## VSn$_{2}$TaTe$_{7}$Se [#6]
LDA results
calculated band gap: 0.0 eV

## Cd$_{2}$MgSe$_{3}$ [#71], keeping the Ca$_{2}$MgSe$_{3}$ lattice
HSE results
calculated band gap: 0.7 eV

## Y$_{3}$Li$_{4}$Ge$_{4}$ [#71]
r²SCAN results
theoretical density: 4.710 g/cc
mean nearest-neighbor separation: 2.683 Å
cell length a: 4.304 Å
cell parameter along the b axis: 6.700 Å
length of lattice vector c: 14.30 Å
average of the 5 shortest interatomic distances from the Li site: 2.587 Å

## SrPb$_{3}$V$_{2}$O$_{8}$ [#38]
SevenNet-0 (machine-learned potential) results
remark: doubtful: it relaxed to a cell whose proportions differ from the given one's by over 8%
cell volume per atom: 14 Å³/atom

## Rb$_{3}$SbTe$_{4}$ [#217]
rSCAN results
remark: doubtful: it includes the strain energy of another functional's geometry
formation energy per atom: -0.8 eV atom⁻¹

## CSe$_{2}$ [#60]
rev-vdW-DF2 results
calculated minimum direct band gap: 1.995 eV

## Ir$_{2}$Co$_{3}$Rh [#25]
MACE-MPA-0 (machine-learned potential) results
wavenumber of the lowest-lying optical phonon at the Brillouin zone centre (negative if imaginary): 83.43 cm^-1

## RuAlC [#11]
r²SCAN results
average of the 2 shortest interatomic distances from the Al site: 2.338 Å

## Fe$_{4}$Pd$_{3}$Ni [#139], biaxial ε$_{∥}$ = -0.8%, (001) plane
SevenNet-l3i5 (machine-learned potential) results
cell volume per atom: 13 Å³/atom

## Mo$_{3}$S$_{3}$Se$_{2}$Te [#8]
r2SCAN+D3(BJ) results
remark: doubtful
conduction-band effective mass: 0.65 m_e

## SrLa$_{2}$Te$_{2}$F$_{4}$ [#139]
PBEsol+D3 results
cell volume per atom: 20 Å³/atom

## Sc$_{3}$Au$_{4}$ [#139], keeping the Sc$_{3}$Cu$_{4}$ lattice
r²SCAN results
electronic density of states near the Fermi level (within about 0.2 eV): 0.940 states/eV per atom
G$_{VRH}$: 63.14 GPa
Hill Young's modulus E$_{H}$: 168.0 GPa
elastic stiffness coefficient c$_{33}$: 217.8 GPa
elastic stiffness coefficient c$_{44}$: 101.3 GPa
Poisson's ratio (Voigt–Reuss–Hill average): 0.331

## Na$_{2}$HgF$_{6}$ [#225]
r²SCAN results
theoretical density: 4.722 g/cc
mean nearest-neighbor separation: 2.240 Å
cell length a: 7.975 Å
average of the 12 shortest interatomic distances from the Na site: 2.821 Å

## PbSrBiSbO6 [F-43m]
HSE results
conduction-band effective mass: 0.34 m_e

## AuZnGa$_{2}$ [#63], keeping the CuZnGa$_{2}$ lattice
r²SCAN results
electronic density of states near the Fermi level (within about 0.2 eV): 0.213 states/eV per atom

## Zr2Ti2C3 [C2/m], +3% shear strain between [001] and [010]
LDA results
electronic density of states near the Fermi level (within about 0.2 eV): 0.460 states/eV per atom